| formula | system | method | remark | electric quadrupole coupling constant C_Q of the O-17 nucleus [MHz] |
|---|---|---|---|---|
| InGaZnO₄ (amorphous) | O atom (bonded to 1 In, 1 Ga and 2 Zn; to 2 In and 2 Zn without the defect; 1.78 Å from the defect) at an O vacancy holding one H (charge -1; as H on metal; the missing O was bonded to 2 In and 1 Zn; nearest metals In at 2.0 Å, In at 2.1 Å, Zn at 2.4 Å, Ga at 2.8 Å and Ga at 2.9 Å) | LAK on r2SCAN geometries | such values missed their lab check; a learned potential made the glass; metals trap two of the electrons, and in HSE06 such forms are almost never as stable as charge +1 | 2.16 |